{"compound": "wurtzite AlN", "space_group": "P6_3mc, No. 186", "system": "sulfur–lithium defect pair (S_N–Li_Al), charge 0, spin 1/2, about Cs symmetry, nucleus: Al with 4 N at 1.87 to 1.90 Å, 1.9 Å from the atom with the most spin, mean of 2 alike", "method": "r2SCAN on HSE06 geometries", "remark": "the isotropic part lacks core polarization", "a_iso(²⁷Al) [MHz]": -26.5, "²⁷Al anisotropic hyperfine constant b (A∥ = a + 2b) [MHz]": 0.90}
{"compound": "α-Al2O3", "system": "zinc–germanium defect pair (Zn_Al–Ge_Al), charge -1, spin 1/2, about C3 symmetry, nucleus: Al with 6 O at 1.83 to 2.00 Å, 3.46 Å from the atom with the most spin, mean of 3 alike", "method": "PBEsol on HSE06 geometries", "remark": "this charge is never the stable one; the isotropic part lacks core polarization", "a_iso(²⁷Al) [MHz]": 10.2, "²⁷Al anisotropic hyperfine constant b (A∥ = a + 2b) [MHz]": 0.64}